- ordered W0.5Mo0.5O3 in P-1: r2SCAN+rVV10 volume 12.9 Å³/atom
- copper aluminum tin arsenide (CuAl2Sn2As5) in C2: r2SCAN formation energy -0.30 eV/atom
- Hf7TeO16 in P1: r2SCAN shear modulus 95 GPa, Young's modulus 245 GPa
- Li6TeS2 in P-31m: HSE06 formation energy -1.24 eV/atom
- lithium silver iodide (Li2AgI3) in Cmc21: HSE06 net magnetic moment 0.00 μB/atom
- Zn(OH)F in Cmc21: derived from HSE06, and from the study of self-trapping (r2SCAN+rVV10, with the carrier's self-interaction removed), with any spin-orbit correction computed band gap, with any spin-orbit shift, less the depth of the self-trapped hole's level 2.98 eV
- LaSbN2 in Cc: r2SCAN volume 18.2 Å³/atom
- Sr4HfIr2TaO12 in R-3, neutral O vacancy, O-rich regime: r2SCAN formation energy 4.19 eV
- BaHg in Pm-3m: r2SCAN computed band gap 0.00 eV; vs lab value: band gap = 0 eV (CsCl type, a metal, no gap)
- TaAsO4 in Pmna: HSE06 computed band gap 3.77 eV
- NaTlCu12Al16Th2O48 in Fm-3: r2SCAN volume 9.1 Å³/atom
- Ag2ZnSiO4 in Pc, (010) surface: r2SCAN ionization energy 5.68 eV
- rutile titania in P42/mnm: r2SCANh computed least direct gap 3.10 eV, density 4.29 g/cm³, energy above competing phases 15 meV/atom; vs lab value: smallest direct gap = 3.2 eV (rutile), density = 4.2 g/cm³ (rutile, specific gravity)
- Na2As7Te12 in C2/m: r2SCAN shear modulus 11 GPa, Young's modulus 28 GPa
- YGa6Sb3Se6 in P63mc: HSE06 computed band gap 1.61 eV
- mercury tin arsenide (HgSn6As2) in Fd-3m: r2SCAN shear modulus 21 GPa, Young's modulus 53 GPa
- ordered In0.5Ga0.25Al0.25N in R3m: HSE06 computed band gap 1.42 eV
- Na2SbAsTe4 in P2/m: r2SCAN+rVV10 density 5.26 g/cm³, energy above competing phases 30 meV/atom, cohesive energy 2.73 eV/atom
- In3SbAsP in Cm, carriers: electrons: HSE06 with spin-orbit coupling where it matters, at 300 K density-of-states mass of the electrons in HSE06 0.04 mₑ
- Li2GeSe3 in P21/c: the study of doping limits (r2SCAN+rVV10, against HSE06's band edges) n-type doping limit below the conduction-band bottom 0.87 eV
- Ba4Sb2Te in Pnma: r2SCAN+rVV10 bulk modulus 26 GPa
- zinc gallium tin antimonide (ZnGaSnSb3) in Imm2: HSE06 computed least direct gap 0.32 eV, computed band gap with spin-orbit coupling 0.12 eV
- sodium copper manganese oxide (NaCu3Mn4O12) in Im-3, neutral O vacancy: r2SCAN change of the net moment by a vacancy -2 μB
- Li2Sb(AsF6)F6 in R-3: r2SCAN+rVV10 density 3.95 g/cm³, energy above competing phases 1 meV/atom, cohesive energy 3.94 eV/atom
- LiCu15Zn8Sn8OTe7Se24 in P1: HSEsol computed band gap 0.63 eV
- W2Se3S4 in C2: r2SCAN+rVV10 volume 23.2 Å³/atom
- Al3AsSe6 in P31m: r2SCAN+rVV10 net magnetic moment 0.00 μB/atom
- VP2O7 in P-1: r2SCAN+U density 2.97 g/cm³, energy above competing phases -13 meV/atom
- barium disilicate (BaSi2O5) in P3121: r2SCAN density 3.95 g/cm³, energy above competing phases 83 meV/atom, cohesive energy 6.29 eV/atom; vs lab value: BaSi2O5 (sanbornite, Pnma): density = 3.712 g/cm³ (single crystal)
- Co3Ni4 intermetallic in I4/mmm: r2SCAN volume 10.6 Å³/atom
- Tl4TiO4 in P42/n, (100) surface: r2SCAN+rVV10 ionization energy 4.94 eV
- thortveitite-type indium germanate: r2SCAN+rVV10 computed least direct gap 2.77 eV; vs lab value: band gap = 4.43 eV